Formula, Symmetry, Functional, Remark, Magnetic moment [μB per atom]
monoclinic Cs₄HgGa₂GeTe₈, Cc, r²SCAN, -, 0.0
cubic Sc₂Rh₆B, Fm-3m, r²SCAN, -, 0.0
orthorhombic MgIn₂SnN₄, Pmn2₁, r²SCAN+rVV10, -, 0.0
tetragonal CaAu₂Si₂, I4/mmm, r²SCAN, -, 0.0
tetragonal BaMn₂Sn₂, I4/mmm, r²SCAN, -, 0.0
tetragonal NaLuF₄, P4/nbm, r²SCAN, -, 0.0
GaSe, Pnnm, HSE06+D3, -, 0.0
BeTe, F-43m, r²SCAN+rVV10, -, 0.0
alpha-NF₃, Pnma, r²SCAN+rVV10, -, 0.0
hexagonal ZrNb₂C₃, P6₃/mmc, r²SCAN, -, 0.0
tetragonal CoIr₄, I4/m, r²SCAN, the magnetic order is undecided, 0.0
monoclinic Ba₃Ca₂Ge₂N₆, C2/m, r²SCAN, -, 0.0